Computed values

We ran PBEsol+DMFT on Sc$_{2}$CoIn (P4/mmm) (-1.5% biaxial strain in (100), no Poisson relaxation) and found that its largest lasting moment of a d shell in the paramagnet is 0.547 μB, its largest instantaneous moment of a d shell is 1.509 μB and its mass enhancement of the quasiparticles is 1.692. We ran PBEsol+DMFT on MnN (I4/mmm) and found that its largest lasting moment of a d shell in the paramagnet is 3.267 μB and its largest instantaneous moment of a d shell is 3.523 μB. We ran PBEsol+DMFT on ordered Mn$_{3}$Al$_{0.5}$Ga$_{0.5}$N (Fm$\bar{3}$m) and found that its largest lasting moment of a d shell in the paramagnet is 2.642 μB and its largest instantaneous moment of a d shell is 3.074 μB. We ran PBEsol+DMFT on ordered Zr$_{0.5}$Ti$_{0.5}$B$_{2}$ (P6/mmm) and found that its largest lasting moment of a d shell in the paramagnet is 0.000 μB, its largest instantaneous moment of a d shell is 1.545 μB and its mass enhancement of the quasiparticles is 1.051. We ran PBEsol+DMFT on WRu$_{4}$Al$_{3}$ (I4/mmm) and found that its largest lasting moment of a d shell in the paramagnet is 0.054 μB, its largest instantaneous moment of a d shell is 1.420 μB and its mass enhancement of the quasiparticles is 1.102. When HfNiBi (F$\bar{4}$3m) ((110) plane strained biaxially by -3%) is calculated with PBEsol+DMFT, the largest lasting moment of a d shell in the paramagnet is 0.029 μB, the largest instantaneous moment of a d shell is 0.968 μB and the mass enhancement of the quasiparticles is 1.051. We ran PBEsol+DMFT on ScHfRu2 (Immm) and found that its largest lasting moment of a d shell in the paramagnet is 0.000 μB, its largest instantaneous moment of a d shell is 1.431 μB and its mass enhancement of the quasiparticles is 1.058. We ran PBEsol+DMFT on ZrRhNiCu (Pmmm) ([001] axis strained by +4.5%, remaining dimensions unchanged) and found that its largest lasting moment of a d shell in the paramagnet is 0.025 μB, its largest instantaneous moment of a d shell is 1.183 μB and its mass enhancement of the quasiparticles is 1.067. When TaW$_{3}$Mo$_{3}$Al (R3) is calculated with PBEsol+DMFT, the largest lasting moment of a d shell in the paramagnet is 0.050 μB, the largest instantaneous moment of a d shell is 1.742 μB and the mass enhancement of the quasiparticles is 1.048. We ran PBEsol+DMFT on PdAgO$_{2}$ (Pmna) and found that its largest lasting moment of a d shell in the paramagnet is 0.021 μB, its largest instantaneous moment of a d shell is 0.872 μB and its mass enhancement of the quasiparticles is 1.011. We ran PBEsol+DMFT on Ti$_{2}$Te (P6$_{3}$/mmc) and found that its largest lasting moment of a d shell in the paramagnet is 0.152 μB, its largest instantaneous moment of a d shell is 1.671 μB and its mass enhancement of the quasiparticles is 1.232. When B19 TiAu martensite ((001) plane strained biaxially by +1.5%) is calculated with PBEsol+DMFT, the largest lasting moment of a d shell in the paramagnet is 0.610 μB, the largest instantaneous moment of a d shell is 1.752 μB and the mass enhancement of the quasiparticles is 1.650. When Zr$_{2}$CrZn$_{3}$ (R$\bar{3}$m) is calculated with PBEsol+DMFT, the largest lasting moment of a d shell in the paramagnet is 1.398 μB, the largest instantaneous moment of a d shell is 2.536 μB and the mass enhancement of the quasiparticles is 1.848. We ran PBEsol+DMFT on Ni$_{4}$Mg$_{3}$In$_{5}$ (P$\bar{4}$3m) (fixed Pt$_{4}$Mg$_{3}$In$_{5}$ cell) and found that its largest lasting moment of a d shell in the paramagnet is 0.061 μB, its largest instantaneous moment of a d shell is 0.937 μB and its mass enhancement of the quasiparticles is 1.198. We ran PBEsol+DMFT on W2TiSiC4 (P3m1) (+1% biaxial strain in the (0001) plane) and found that its largest lasting moment of a d shell in the paramagnet is 0.069 μB, its largest instantaneous moment of a d shell is 1.476 μB and its mass enhancement of the quasiparticles is 1.019. We ran PBEsol+DMFT on MnCo3Ni (Cm) and found that its largest lasting moment of a d shell in the paramagnet is 1.887 μB, its largest instantaneous moment of a d shell is 2.689 μB and its mass enhancement of the quasiparticles is 2.360. We ran PBEsol+DMFT on Mo3N (R-3c) and found that its largest lasting moment of a d shell in the paramagnet is 0.082 μB, its largest instantaneous moment of a d shell is 1.769 μB and its mass enhancement of the quasiparticles is 1.138. We ran PBEsol+DMFT on HfVF$_{6}$ (Fm$\bar{3}$m) and found that its largest lasting moment of a d shell in the paramagnet is 2.956 μB and its largest instantaneous moment of a d shell is 2.983 μB. When Nb$_{2}$VBi (P4/mmm) is calculated with PBEsol+DMFT, the largest lasting moment of a d shell in the paramagnet is 0.135 μB, the largest instantaneous moment of a d shell is 1.770 μB and the mass enhancement of the quasiparticles is 1.172. We ran PBEsol+DMFT on MoIn$_{4}$ (Im$\bar{3}$m) and found that its largest lasting moment of a d shell in the paramagnet is 0.077 μB, its largest instantaneous moment of a d shell is 1.790 μB and its mass enhancement of the quasiparticles is 1.101. When VMnIrPt (Pmmm) is calculated with PBEsol+DMFT, the largest lasting moment of a d shell in the paramagnet is 1.782 μB, the largest instantaneous moment of a d shell is 2.624 μB and the mass enhancement of the quasiparticles is 3.108. We ran PBEsol+DMFT on Hf$_{3}$Ru$_{2}$Cu (P4/mmm) and found that its largest lasting moment of a d shell in the paramagnet is 0.051 μB, its largest instantaneous moment of a d shell is 1.460 μB and its mass enhancement of the quasiparticles is 1.023. When Ba$_{2}$CrTaO$_{6}$ (Fm$\bar{3}$m) is calculated with PBEsol+DMFT (remark: not the ground state), the largest lasting moment of a d shell in the paramagnet is 2.915 μB and the largest instantaneous moment of a d shell is 3.061 μB. When ZrVInC (P$\bar{3}$m1) is calculated with PBEsol+DMFT, the largest lasting moment of a d shell in the paramagnet is 0.197 μB, the largest instantaneous moment of a d shell is 1.830 μB and the mass enhancement of the quasiparticles is 1.167.